DFT results

Crystal & Space group & Theory & Cell volume per atom [Å³/atom] \\
\hline
barium platinum selenide (Ba$_2$PtSe) & R$\bar{3}$m, #166 & r²SCAN+rVV10 & 34.0 \\